Relaxed structures from a DFT study of the reaction N-H* + In(acac)3 → N-In(acac)2* + Hacac (first ligand exchange) on β-Si3N4(0001) with 6.0 NH2 and 6.0 NH per nm²

They can include metastable forms, forms that only their symmetry keeps from distorting, and reference structures, such as a clean host or a free molecule. Many lattices were held, and may come from another functional. Learned potentials proposed many of the starting structures, and made any amorphous part.

A slab (15 C, 66 H, 1 In, 69 N, 6 O and 45 Si atoms), relaxed in r2SCAN+rVV10 with the first 60 atoms held:
202
Lattice="13.1581 0 0 -6.5791 11.3953 0 0 0 27.5" pbc="T T F"
H 10.907 0.976 6
H 6.859 1.361 6
H 1.971 1.461 6
H 4.328 4.775 6
H 0.28 5.159 6
H 8.55 5.26 6
H -2.251 8.573 6
H 6.859 8.958 6
H 1.971 9.058 6
H 4.546 1.866 6.36
H -0.657 2.727 6.36
H 9.268 3.005 6.359
H -2.033 5.664 6.36
H 5.922 6.525 6.36
H 2.69 6.803 6.359
H 4.546 9.463 6.36
H -0.657 10.323 6.36
H -3.89 10.602 6.359
N 8.772 0 7.197
Si 10.487 0.212 7.197
Si 7.731 1.378 7.197
Si 1.52 2.207 7.197
N -0.203 2.392 7.197
N 4.609 2.426 7.197
N 8.752 2.779 7.197
N 2.193 3.798 7.197
Si 3.908 4.011 7.197
Si 1.152 5.177 7.197
Si 8.099 6.006 7.197
N -1.97 6.225 7.197
N 6.376 6.19 7.197
N 2.173 6.577 7.197
N -4.386 7.597 7.197
Si -2.672 7.809 7.197
Si 7.731 8.975 7.197
Si 1.52 9.804 7.197
N -0.203 9.989 7.197
N 4.609 10.023 7.197
N -4.406 10.375 7.197
N 4.386 0 8.649
N 10.985 1.02 8.649
N 1.97 1.372 8.649
N 6.782 1.406 8.649
Si 5.059 1.591 8.649
Si -1.152 2.42 8.649
Si 9.251 3.586 8.649
N -2.193 3.798 8.649
N 4.406 4.818 8.649
N 0.203 5.205 8.649
N 8.549 5.171 8.649
Si -1.52 5.39 8.649
Si 5.427 6.218 8.649
Si 2.672 7.384 8.649
N 4.386 7.597 8.649
N -2.173 8.617 8.649
N 1.97 8.969 8.649
N 6.782 9.003 8.649
Si 5.059 9.188 8.649
Si -1.152 10.017 8.649
Si -3.908 11.183 8.649
N 8.772 0 10.128
Si 10.493 0.2 10.102
Si 7.739 1.39 10.101
Si 1.505 2.208 10.102
N -0.219 2.392 10.094
N 4.617 2.413 10.094
N 8.76 2.793 10.093
N 2.193 3.798 10.134
Si 3.914 3.998 10.102
Si 1.159 5.189 10.102
Si 8.085 6.006 10.102
N -1.962 6.212 10.095
N 6.36 6.19 10.095
N 2.181 6.59 10.094
N -4.386 7.597 10.134
Si -2.665 7.798 10.102
Si 7.738 8.988 10.102
Si 1.506 9.805 10.102
N -0.22 9.989 10.093
N 4.618 10.009 10.094
N -4.398 10.39 10.095
N 4.388 0.001 11.649
N 10.993 0.999 11.554
N 1.952 1.375 11.557
N 6.797 1.424 11.554
Si 5.079 1.589 11.556
Si -1.164 2.404 11.555
Si 9.246 3.6 11.555
N -2.193 3.797 11.648
N 4.411 4.802 11.556
N 0.214 5.218 11.556
N 8.531 5.175 11.557
Si -1.505 5.383 11.555
Si 5.414 6.208 11.555
Si 2.664 7.403 11.555
N 4.385 7.597 11.649
N -2.168 8.6 11.557
N 1.948 8.973 11.554
N 6.795 9.017 11.557
Si 5.073 9.185 11.555
Si -1.161 10.006 11.556
Si -3.909 11.199 11.556
N -0.153 2.425 12.934
N 4.555 2.455 12.933
N 8.756 2.726 12.937
N -2.02 6.247 12.938
N 6.421 6.223 12.938
N 2.175 6.518 12.933
N -0.159 10.017 12.937
N 4.562 10.046 12.936
N -4.399 10.321 12.939
Si 10.476 0.225 13.021
Si 7.726 1.363 13.021
Si 1.538 2.21 13.017
Si 3.896 4.027 13.017
Si 1.144 5.16 13.016
Si 8.115 6.008 13.018
Si -2.681 7.822 13.017
Si 7.725 8.961 13.017
Si 1.537 9.807 13.022
N 8.773 0 13.17
N 2.192 3.799 13.188
N -4.386 7.597 13.189
H 4.145 1.82 13.619
H 9.526 2.657 13.604
H -0.497 3.099 13.618
H -2.441 5.613 13.618
H 2.929 6.481 13.62
H 6.082 6.903 13.619
H 4.119 9.414 13.605
H -3.639 10.272 13.619
H -0.483 10.719 13.605
N 10.925 1.128 14.409
N 6.72 1.3 14.41
N 2.094 1.375 14.429
N 4.342 4.926 14.429
N 0.142 5.097 14.428
N 8.665 5.166 14.429
N -2.225 8.718 14.429
N 6.72 8.907 14.428
N 2.095 8.969 14.412
H 1.772 0.423 14.55
H 11.904 1.336 14.543
H 6.051 2.045 14.544
H 8.334 4.215 14.542
H -1.236 8.906 14.541
H 6.065 9.672 14.538
H 5.328 5.119 14.552
H -0.519 5.853 14.552
H 1.783 8.019 14.551
H 10.451 0.931 15.283
H 7.128 0.988 15.283
H 1.993 1.908 15.284
H 3.927 4.575 15.283
H 0.653 4.913 15.282
H 8.563 5.695 15.286
H -2.631 8.363 15.286
H 7.23 8.735 15.286
H 2.164 9.482 15.283
H 10.535 3.553 15.686
H 4.435 8.141 15.71
H -1.725 11.136 15.698
H -1.296 2.927 16.64
C 4.71 0.102 16.721
H 4.706 1.195 16.66
C 10.923 3.484 16.707
H 3.24 7.281 16.655
C 4.182 7.831 16.729
H -2.038 4.489 17.081
H 4.963 7.169 17.103
H -2.833 11.149 17.092
O 7.008 0.073 17.238
O 9.747 1.514 17.238
O 3.046 9.826 17.25
C 9.962 2.729 17.576
C 3.987 9.035 17.601
C -0.73 11.055 17.59
In 8.788 0.013 18.434
C 9.372 3.386 18.666
C 4.827 9.208 18.711
C -1.002 10.237 18.696
H 9.643 4.425 18.805
H -2.037 9.955 18.843
H 5.591 8.455 18.859
O 8.071 1.636 19.639
C 8.479 2.842 19.599
C -0.081 9.745 19.631
C 4.787 10.251 19.647
O 1.168 9.992 19.663
O 3.948 11.21 19.674
H 6.833 3.696 20.639
H 8.266 4.759 20.6
H -1.63 8.603 20.639
C 7.925 3.727 20.68
H 0.016 7.918 20.718
C -0.571 8.84 20.728
H 6.501 9.438 20.704
C 5.814 10.282 20.744
H 6.378 11.216 20.673
H 8.216 3.321 21.653
H -0.386 9.323 21.692
H 5.302 10.293 21.71

A slab (10 C, 58 H, 1 In, 69 N, 4 O and 45 Si atoms), relaxed in r2SCAN+rVV10 with the first 60 atoms held:
187
Lattice="13.1581 0 0 -6.5791 11.3953 0 0 0 27.5" pbc="T T F"
H 10.907 0.976 6
H 6.859 1.361 6
H 1.971 1.461 6
H 4.328 4.775 6
H 0.28 5.159 6
H 8.55 5.26 6
H -2.251 8.573 6
H 6.859 8.958 6
H 1.971 9.058 6
H 4.546 1.866 6.36
H -0.657 2.727 6.36
H 9.269 3.005 6.359
H -2.033 5.664 6.36
H 5.922 6.525 6.36
H 2.689 6.803 6.359
H 4.546 9.463 6.36
H -0.657 10.323 6.36
H -3.89 10.602 6.359
N 8.772 0 7.197
Si 10.487 0.212 7.197
Si 7.731 1.379 7.197
Si 1.52 2.207 7.197
N -0.203 2.392 7.197
N 4.609 2.426 7.197
N 8.752 2.779 7.197
N 2.193 3.798 7.197
Si 3.908 4.011 7.197
Si 1.152 5.177 7.197
Si 8.099 6.006 7.197
N -1.97 6.225 7.197
N 6.376 6.191 7.197
N 2.173 6.577 7.197
N -4.386 7.597 7.197
Si -2.672 7.809 7.197
Si 7.731 8.975 7.197
Si 1.52 9.804 7.197
N -0.203 9.989 7.197
N 4.609 10.023 7.197
N -4.406 10.375 7.197
N 4.386 0 8.649
N 10.985 1.02 8.649
N 1.97 1.372 8.649
N 6.783 1.406 8.649
Si 5.059 1.591 8.649
Si -1.152 2.42 8.649
Si 9.251 3.586 8.649
N -2.193 3.799 8.649
N 4.406 4.818 8.649
N 0.203 5.205 8.649
N 8.549 5.171 8.649
Si -1.52 5.389 8.649
Si 5.427 6.218 8.649
Si 2.672 7.384 8.649
N 4.386 7.597 8.649
N -2.173 8.617 8.649
N 1.97 8.969 8.649
N 6.782 9.003 8.649
Si 5.059 9.188 8.649
Si -1.152 10.017 8.649
Si -3.908 11.183 8.649
Si 10.492 0.2 10.101
Si 7.739 1.389 10.102
Si 1.505 2.207 10.103
N -0.22 2.391 10.096
N 4.616 2.412 10.093
N 8.76 2.792 10.093
N 2.193 3.798 10.135
Si 3.914 3.998 10.101
Si 1.159 5.189 10.102
Si 8.086 6.007 10.101
N -1.962 6.211 10.094
N 6.361 6.19 10.094
N 2.182 6.589 10.091
N -4.386 7.598 10.133
Si -2.664 7.798 10.101
Si 7.738 8.988 10.101
Si 1.505 9.803 10.104
N -0.219 9.99 10.093
N 4.619 10.01 10.094
N -4.399 10.389 10.094
N 2.193 11.394 10.132
Si 2.67 7.402 11.55
N 4.386 0.001 11.646
N 10.989 1.001 11.556
N 1.949 1.374 11.558
N 6.796 1.422 11.553
Si 5.078 1.586 11.553
Si -1.165 2.406 11.559
Si 9.244 3.599 11.556
N 10.964 3.797 11.649
N 4.414 4.799 11.555
N 0.214 5.217 11.557
N 8.532 5.175 11.556
Si -1.506 5.383 11.555
Si 5.416 6.206 11.554
N 4.389 7.598 11.645
N -2.166 8.6 11.554
N 1.945 8.969 11.556
N 6.795 9.02 11.556
Si 5.074 9.187 11.557
Si -1.161 10.007 11.555
Si -3.911 11.198 11.555
N -0.159 2.419 12.942
N 4.558 2.45 12.932
N 8.749 2.728 12.938
N -2.02 6.248 12.937
N 6.423 6.222 12.936
N 2.205 6.494 12.923
N -0.16 10.027 12.936
N 4.559 10.049 12.942
N -4.4 10.321 12.939
Si 10.469 0.228 13.019
Si 7.72 1.364 13.022
Si 1.535 2.205 13.021
Si 3.896 4.02 13.014
Si 1.146 5.154 13.015
Si 8.117 6.008 13.017
Si -2.681 7.823 13.013
Si 7.726 8.961 13.014
Si 1.536 9.799 13.036
N 8.766 -0.001 13.184
N 2.193 3.792 13.188
N -4.385 7.598 13.183
H 4.15 1.816 13.619
H 9.509 2.676 13.618
H -0.503 3.089 13.631
H -2.443 5.615 13.618
H 2.985 6.413 13.579
H 6.087 6.913 13.61
H 4.113 9.415 13.609
H -3.634 10.262 13.612
H -0.494 10.725 13.604
H 1.891 7.921 14.265
N 10.893 1.136 14.424
N 6.712 1.305 14.415
N 2.093 1.367 14.433
N 4.348 4.927 14.415
N 0.149 5.122 14.431
N 8.673 5.177 14.428
N -2.23 8.73 14.415
N 2.072 8.917 14.393
N 6.723 8.889 14.421
H 1.773 0.413 14.546
H 5.335 5.115 14.535
H -0.514 5.884 14.504
H -1.244 8.938 14.519
H 6.044 9.629 14.55
H 11.87 1.329 14.596
H 6.063 2.064 14.566
H 8.369 4.221 14.558
H 10.401 0.85 15.261
H 7.121 0.962 15.275
H 1.984 1.9 15.287
H 3.908 4.642 15.28
H 0.687 5.036 15.287
H 8.602 5.712 15.284
H -2.621 8.391 15.285
H 7.234 8.711 15.276
H 4.575 0.327 15.944
H 5.788 6.758 16.267
In 2.005 9.348 16.381
O 0.435 10.762 16.836
C 4.83 0.225 17.007
H -1.246 6.132 17.145
O 3.552 8.015 17.09
C -0.774 10.49 17.146
O 3.27 10.9 17.14
H 5.296 1.162 17.321
H 11.245 1.547 17.304
C 5.725 7.159 17.285
C 4.772 8.32 17.256
H -0.334 0.709 17.359
O 0.746 7.936 17.393
C 5.273 9.624 17.405
C 4.524 10.803 17.386
H 3.912 0.051 17.568
H 6.724 7.439 17.621
C -0.499 8.055 17.642
C -1.245 9.237 17.563
H 6.336 9.729 17.587
C 11.794 0.702 17.72
H -2.298 9.17 17.809
H 5.322 6.371 17.924
C -1.189 6.778 18.028
H -2.197 6.943 18.41
H 11.82 0.816 18.809
H -0.589 6.253 18.773

A slab (10 C, 58 H, 1 In, 69 N, 4 O and 45 Si atoms), relaxed in r2SCAN+rVV10 with the first 60 atoms held:
187
Lattice="13.1581 0 0 -6.5791 11.3953 0 0 0 27.5" pbc="T T F"
H 10.907 0.976 6
H 6.859 1.361 6
H 1.971 1.461 6
H 4.328 4.775 6
H 0.28 5.159 6
H 8.55 5.26 6
H -2.251 8.573 6
H 6.859 8.958 6
H 1.971 9.058 6
H 4.546 1.866 6.36
H -0.657 2.727 6.36
H 9.269 3.005 6.359
H -2.033 5.664 6.36
H 5.922 6.525 6.36
H 2.689 6.803 6.359
H 4.546 9.463 6.36
H -0.657 10.323 6.36
H -3.89 10.602 6.359
N 8.772 0 7.197
Si 10.487 0.212 7.197
Si 7.731 1.379 7.197
Si 1.52 2.207 7.197
N -0.203 2.392 7.197
N 4.609 2.426 7.197
N 8.752 2.779 7.197
N 2.193 3.798 7.197
Si 3.908 4.011 7.197
Si 1.152 5.177 7.197
Si 8.099 6.006 7.197
N -1.97 6.225 7.197
N 6.376 6.191 7.197
N 2.173 6.577 7.197
N -4.386 7.597 7.197
Si -2.672 7.809 7.197
Si 7.731 8.975 7.197
Si 1.52 9.804 7.197
N -0.203 9.989 7.197
N 4.609 10.023 7.197
N -4.406 10.375 7.197
N 4.386 0 8.649
N 10.985 1.02 8.649
N 1.97 1.372 8.649
N 6.783 1.406 8.649
Si 5.059 1.591 8.649
Si -1.152 2.42 8.649
Si 9.251 3.586 8.649
N -2.193 3.799 8.649
N 4.406 4.818 8.649
N 0.203 5.205 8.649
N 8.549 5.171 8.649
Si -1.52 5.389 8.649
Si 5.427 6.218 8.649
Si 2.672 7.384 8.649
N 4.386 7.597 8.649
N -2.173 8.617 8.649
N 1.97 8.969 8.649
N 6.782 9.003 8.649
Si 5.059 9.188 8.649
Si -1.152 10.017 8.649
Si -3.908 11.183 8.649
N 8.773 -0.001 10.136
Si 10.494 0.2 10.102
Si 7.739 1.389 10.1
Si 1.505 2.207 10.102
N -0.219 2.39 10.094
N 4.618 2.412 10.094
N 8.759 2.791 10.092
N 2.193 3.797 10.134
Si 3.914 3.998 10.101
Si 1.16 5.189 10.101
Si 8.086 6.006 10.101
N -1.961 6.212 10.094
N 6.361 6.19 10.093
N 2.183 6.589 10.093
N -4.386 7.597 10.133
Si -2.665 7.798 10.103
Si 7.738 8.987 10.102
Si 1.505 9.804 10.101
N -0.219 9.989 10.094
N 4.619 10.01 10.095
N -4.398 10.389 10.094
N 1.954 8.972 11.55
N 10.989 1.002 11.555
N 1.953 1.374 11.556
N 6.795 1.414 11.552
Si 5.075 1.583 11.554
Si -1.165 2.408 11.554
Si 9.247 3.598 11.554
N -2.193 3.799 11.647
N 4.413 4.801 11.554
N 0.215 5.218 11.555
N 8.533 5.172 11.554
Si -1.505 5.386 11.556
Si 5.417 6.208 11.554
Si 2.671 7.402 11.552
N 4.389 7.599 11.649
N -2.168 8.601 11.557
N 6.796 9.018 11.557
Si 5.076 9.189 11.559
Si -1.16 10.004 11.558
Si -3.912 11.195 11.557
N -2.194 11.392 11.651
N -0.153 2.428 12.931
N 4.552 2.45 12.931
N 8.759 2.716 12.932
N 6.424 6.215 12.936
N -2.015 6.252 12.939
N 2.187 6.507 12.926
N -0.153 10.013 12.937
N 4.57 10.057 12.943
N -4.41 10.323 12.942
Si 10.481 0.234 13.027
Si 7.723 1.357 13.014
Si 1.538 2.208 13.015
Si 3.896 4.025 13.014
Si 1.145 5.157 13.014
Si 8.119 6.007 13.014
Si -2.678 7.827 13.022
Si 7.72 8.959 13.023
Si 1.541 9.786 13.028
N 2.194 3.795 13.187
N -4.385 7.596 13.185
N 2.195 11.387 13.216
H 4.131 1.816 13.611
H 9.532 2.649 13.599
H -0.493 3.109 13.612
H -2.434 5.618 13.621
H 2.953 6.452 13.6
H 6.089 6.909 13.607
H 4.157 9.421 13.626
H -3.647 10.269 13.619
H -0.495 10.675 13.634
N 10.918 1.182 14.401
N 6.698 1.319 14.401
N 2.087 1.367 14.43
N 4.341 4.929 14.419
N 0.146 5.1 14.425
N 8.677 5.163 14.419
H 1.809 7.957 14.433
N -2.25 8.731 14.433
N 2.092 8.931 14.407
N 6.727 8.864 14.427
H 1.751 0.418 14.539
H 11.903 1.372 14.521
H 6.027 2.072 14.48
H 8.372 4.203 14.519
H 5.322 5.141 14.546
H -0.521 5.852 14.544
H -1.275 8.942 14.607
H 6.001 9.536 14.631
H 10.473 0.931 15.275
H 7.198 1.186 15.269
H 1.971 1.901 15.283
H 3.909 4.61 15.276
H 0.654 4.919 15.281
H 8.58 5.681 15.283
H -2.702 8.405 15.278
H 7.159 8.49 15.26
In 2.189 9.884 16.189
H -2.405 11.191 16.308
O 4.371 10.013 16.406
O 0.051 10.159 16.605
H 6.89 10.442 16.675
O 8.924 0.514 16.843
H 12.694 0.563 17.09
H 8.926 3.103 17.164
C -0.504 11.116 17.219
C -2 11.044 17.317
C 6.274 10.93 17.436
C 8.072 1.196 17.521
C 4.933 10.257 17.516
H -2.301 10.044 17.639
C 6.743 0.846 17.754
H 4.16 0.402 17.984
C 8.601 2.507 18.023
O 2.297 9.006 18.13
H 6.141 1.558 18.304
H 6.797 10.953 18.392
H 9.489 2.324 18.634
H 7.865 3.067 18.599
C 4.392 9.954 18.779
C 3.162 9.334 19.015
H 4.996 10.192 19.647
C 2.769 8.993 20.424
H 2.526 7.929 20.478
H 1.856 9.539 20.679
H 3.548 9.228 21.148

A slab (10 C, 58 H, 1 In, 69 N, 4 O and 45 Si atoms), relaxed in r2SCAN+rVV10 with the first 60 atoms held:
187
Lattice="13.1581 0 0 -6.5791 11.3953 0 0 0 27.5" pbc="T T F"
H 10.907 0.976 6
H 6.859 1.361 6
H 1.971 1.461 6
H 4.328 4.775 6
H 0.28 5.159 6
H 8.55 5.26 6
H -2.251 8.573 6
H 6.859 8.958 6
H 1.971 9.058 6
H 4.546 1.866 6.36
H -0.657 2.727 6.36
H 9.269 3.005 6.359
H -2.033 5.664 6.36
H 5.922 6.525 6.36
H 2.689 6.803 6.359
H 4.546 9.463 6.36
H -0.657 10.323 6.36
H -3.89 10.602 6.359
N 8.772 0 7.197
Si 10.487 0.212 7.197
Si 7.731 1.379 7.197
Si 1.52 2.207 7.197
N -0.203 2.392 7.197
N 4.609 2.426 7.197
N 8.752 2.779 7.197
N 2.193 3.798 7.197
Si 3.908 4.011 7.197
Si 1.152 5.177 7.197
Si 8.099 6.006 7.197
N -1.97 6.225 7.197
N 6.376 6.191 7.197
N 2.173 6.577 7.197
N -4.386 7.597 7.197
Si -2.672 7.809 7.197
Si 7.731 8.975 7.197
Si 1.52 9.804 7.197
N -0.203 9.989 7.197
N 4.609 10.023 7.197
N -4.406 10.375 7.197
N 4.386 0 8.649
N 10.985 1.02 8.649
N 1.97 1.372 8.649
N 6.783 1.406 8.649
Si 5.059 1.591 8.649
Si -1.152 2.42 8.649
Si 9.251 3.586 8.649
N -2.193 3.799 8.649
N 4.406 4.818 8.649
N 0.203 5.205 8.649
N 8.549 5.171 8.649
Si -1.52 5.389 8.649
Si 5.427 6.218 8.649
Si 2.672 7.384 8.649
N 4.386 7.597 8.649
N -2.173 8.617 8.649
N 1.97 8.969 8.649
N 6.782 9.003 8.649
Si 5.059 9.188 8.649
Si -1.152 10.017 8.649
Si -3.908 11.183 8.649
N 8.772 -0.001 10.129
Si 10.492 0.2 10.1
Si 7.738 1.39 10.102
Si 1.506 2.207 10.102
N -0.218 2.392 10.094
N 4.615 2.412 10.093
N 8.76 2.792 10.094
N 2.193 3.798 10.134
Si 3.914 3.998 10.101
Si 1.159 5.189 10.102
Si 8.086 6.006 10.101
N -1.962 6.212 10.094
N 6.361 6.189 10.094
N 2.182 6.59 10.093
N -4.386 7.597 10.133
Si -2.664 7.798 10.1
Si 7.737 8.988 10.102
Si 1.506 9.803 10.104
N -0.219 9.989 10.094
N 4.617 10.009 10.094
N -4.4 10.389 10.094
N 4.385 0 11.645
N 10.993 1.001 11.552
N 1.949 1.375 11.557
N 6.794 1.426 11.554
Si 5.076 1.586 11.554
Si -1.163 2.407 11.556
Si 9.247 3.6 11.555
N -2.193 3.798 11.646
N 4.414 4.798 11.556
N 0.215 5.22 11.557
N 8.531 5.174 11.556
Si -1.506 5.385 11.554
Si 5.417 6.205 11.555
Si 2.67 7.401 11.553
N 4.388 7.596 11.645
N -2.166 8.6 11.553
N 1.949 8.97 11.559
N 6.794 9.019 11.556
Si 5.073 9.184 11.556
Si -1.161 10.007 11.556
Si -3.912 11.198 11.556
N -0.158 2.424 12.938
N 4.554 2.447 12.935
N 8.757 2.727 12.939
N -2.024 6.248 12.935
N 6.421 6.218 12.939
N 2.197 6.508 12.933
N -0.158 10.031 12.938
N 4.556 10.046 12.939
N -4.403 10.32 12.939
Si 10.473 0.228 13.013
Si 7.721 1.367 13.02
Si 1.535 2.209 13.018
Si 3.898 4.02 13.016
Si 1.147 5.158 13.015
Si 8.115 6.006 13.016
Si -2.686 7.823 13.011
Si 7.722 8.96 13.017
Si 1.54 9.807 13.031
N 8.77 0.004 13.165
N 2.193 3.796 13.185
N 8.769 7.596 13.181
H 4.134 1.812 13.616
H 9.52 2.668 13.615
H -0.506 3.085 13.633
H -2.445 5.615 13.617
H 2.973 6.429 13.593
H 6.085 6.905 13.616
H 4.129 9.419 13.622
H -3.639 10.263 13.615
H -0.485 10.739 13.6
H 1.842 7.962 14.345
N 10.912 1.127 14.421
N 6.72 1.294 14.418
N 2.087 1.368 14.431
N 4.339 4.926 14.421
N 0.147 5.13 14.431
N 8.674 5.171 14.429
N -2.237 8.733 14.409
N 6.719 8.889 14.424
N 2.06 8.956 14.436
H 1.756 0.417 14.537
H 6.022 2.015 14.537
H 8.359 4.215 14.541
H 5.319 5.139 14.549
H -0.504 5.906 14.483
H -1.254 8.965 14.487
H 6.039 9.627 14.549
H 11.897 1.289 14.579
H 10.439 0.777 15.246
H 7.208 1.083 15.281
H 1.963 1.899 15.284
H 3.907 4.611 15.28
H 0.699 5.091 15.281
H 8.559 5.702 15.284
H -2.594 8.365 15.282
H 7.22 8.692 15.281
In 1.512 9.554 16.306
H -2.834 11.205 16.411
O 8.787 0.217 16.528
H 9.874 2.581 16.65
H -1.301 5.647 16.789
O -0.317 10.482 16.896
O 0.521 7.708 16.957
C -1.4 9.952 17.32
H 8.282 2.66 17.386
C -0.649 7.569 17.43
C -2.553 10.903 17.427
C 9.296 2.274 17.53
C 9.239 0.775 17.58
C -1.58 8.602 17.641
C -1.063 6.155 17.731
H -3.419 10.464 17.924
H 4.344 0.411 17.953
H -2.551 8.316 18.028
O 2.72 9.234 18.038
H -0.228 5.617 18.184
H 9.729 2.712 18.429
H -1.938 6.106 18.381
C 9.693 0.094 18.718
C 3.158 10.097 18.869
H 10.083 0.692 19.532
H 4.649 8.914 19.807
C 3.783 9.512 20.103
H 3.073 8.829 20.575
H 4.097 10.272 20.817

A slab (10 C, 58 H, 1 In, 69 N, 4 O and 45 Si atoms), relaxed in r2SCAN+rVV10 with the first 60 atoms held:
187
Lattice="13.1581 0 0 -6.5791 11.3953 0 0 0 27.5" pbc="T T F"
H 10.907 0.976 6
H 6.859 1.361 6
H 1.971 1.461 6
H 4.328 4.775 6
H 0.28 5.159 6
H 8.55 5.26 6
H -2.251 8.573 6
H 6.859 8.958 6
H 1.971 9.058 6
H 4.546 1.866 6.36
H -0.657 2.727 6.36
H 9.268 3.005 6.359
H -2.033 5.664 6.36
H 5.922 6.525 6.36
H 2.69 6.803 6.359
H 4.546 9.463 6.36
H -0.657 10.323 6.36
H -3.89 10.602 6.359
N 8.772 0 7.197
Si 10.487 0.212 7.197
Si 7.731 1.378 7.197
Si 1.52 2.207 7.197
N -0.203 2.392 7.197
N 4.609 2.426 7.197
N 8.752 2.779 7.197
N 2.193 3.798 7.197
Si 3.908 4.011 7.197
Si 1.152 5.177 7.197
Si 8.099 6.006 7.197
N -1.97 6.225 7.197
N 6.376 6.19 7.197
N 2.173 6.577 7.197
N -4.386 7.597 7.197
Si -2.672 7.809 7.197
Si 7.731 8.975 7.197
Si 1.52 9.804 7.197
N -0.203 9.989 7.197
N 4.609 10.023 7.197
N -4.406 10.375 7.197
N 4.386 0 8.649
N 10.985 1.02 8.649
N 1.97 1.372 8.649
N 6.782 1.406 8.649
Si 5.059 1.591 8.649
Si -1.152 2.42 8.649
Si 9.251 3.586 8.649
N -2.193 3.798 8.649
N 4.406 4.818 8.649
N 0.203 5.205 8.649
N 8.549 5.171 8.649
Si -1.52 5.39 8.649
Si 5.427 6.218 8.649
Si 2.672 7.384 8.649
N 4.386 7.597 8.649
N -2.173 8.617 8.649
N 1.97 8.969 8.649
N 6.782 9.003 8.649
Si 5.059 9.188 8.649
Si -1.152 10.017 8.649
Si -3.908 11.183 8.649
N 8.773 0 10.134
Si 10.494 0.201 10.102
Si 7.738 1.39 10.102
Si 1.506 2.209 10.102
N -0.219 2.39 10.094
N 4.617 2.413 10.094
N 8.759 2.792 10.094
N 2.192 3.799 10.132
Si 3.913 3.998 10.102
Si 1.158 5.191 10.104
Si 8.084 6.007 10.101
N -1.964 6.212 10.092
N 6.36 6.191 10.094
N 2.182 6.591 10.093
N -4.387 7.598 10.135
Si -2.665 7.797 10.102
Si 7.738 8.989 10.103
Si 1.506 9.804 10.101
N -0.219 9.989 10.095
N 4.618 10.01 10.095
N -4.399 10.391 10.097
N 4.385 0.002 11.649
N 10.994 1.001 11.557
N 1.951 1.378 11.557
N 6.795 1.42 11.557
Si 5.074 1.589 11.557
Si -1.16 2.409 11.557
Si 9.246 3.602 11.554
N 10.965 3.796 11.645
N 4.413 4.799 11.553
N 0.216 5.228 11.556
N 8.527 5.173 11.555
Si -1.504 5.383 11.55
Si 5.414 6.204 11.554
Si 2.668 7.398 11.555
N 4.387 7.597 11.645
N -2.167 8.601 11.557
N 1.952 8.972 11.554
N 6.794 9.021 11.558
Si 5.074 9.183 11.555
Si -1.164 10.008 11.555
Si -3.913 11.202 11.559
N -0.156 2.426 12.941
N 4.565 2.454 12.938
N 8.758 2.722 12.937
N -2.057 6.239 12.924
N 6.422 6.222 12.932
N 2.187 6.521 12.936
N -0.157 10.022 12.937
N 4.558 10.045 12.94
N -4.405 10.323 12.943
Si 10.477 0.224 13.016
Si 7.725 1.362 13.018
Si 1.541 2.218 13.019
Si 3.9 4.028 13.022
Si 1.14 5.168 13.036
Si 8.112 6.011 13.015
Si -2.689 7.826 13.015
Si 7.72 8.963 13.021
Si 1.537 9.806 13.014
N 8.773 -0.001 13.185
N 2.195 3.806 13.184
N 8.766 7.601 13.188
H 4.14 1.822 13.62
H 9.524 2.667 13.611
H -0.482 3.132 13.606
H -2.519 5.604 13.579
H 2.957 6.461 13.604
H 6.077 6.892 13.62
H 4.125 9.411 13.613
H -3.652 10.285 13.631
H -0.493 10.707 13.617
H -0.666 5.797 14.267
N 10.922 1.127 14.425
N 6.726 1.297 14.429
N 2.109 1.392 14.425
N 4.355 4.928 14.416
N 0.109 5.146 14.393
N 8.673 5.167 14.416
N -2.219 8.706 14.431
N 6.715 8.897 14.433
N 2.096 8.961 14.415
H 11.904 1.346 14.537
H 8.352 4.216 14.538
H 1.784 8.002 14.517
H -1.227 8.901 14.502
H 6.051 9.652 14.549
H 1.782 0.448 14.579
H 6.049 2.038 14.558
H 5.337 5.107 14.567
H 10.536 0.753 15.283
H 7.224 1.089 15.285
H 2.08 1.954 15.268
H 3.855 4.736 15.275
H 8.654 5.69 15.281
H -2.561 8.284 15.287
H 7.233 8.725 15.286
H 1.993 9.468 15.285
H 4.588 7.225 15.957
H 9.518 2.945 16.307
In 0.508 4.964 16.379
O 2.523 5.6 16.846
C 4.366 7.054 17.019
H 1.944 0.585 17.059
O -1.439 4.301 17.056
C 2.897 6.782 17.15
H -0.645 9.377 17.131
O 1.195 3.094 17.154
C 9.887 2.866 17.336
C -1.789 3.108 17.302
H 4.937 6.178 17.333
O -0.075 6.757 17.406
C -0.911 2.032 17.536
C 0.482 2.082 17.491
C 0.655 7.777 17.64
C 2.051 7.826 17.554
H 4.677 7.934 17.583
H 9.627 1.885 17.735
H 11.8 1.08 17.797
H 2.525 8.771 17.79
C 1.273 0.865 17.875
H 9.401 3.651 17.92
C -0.1 9.021 18.013
H 0.637 0.018 18.132
H 0.551 9.817 18.373
H 1.907 1.116 18.731
H -0.847 8.778 18.773
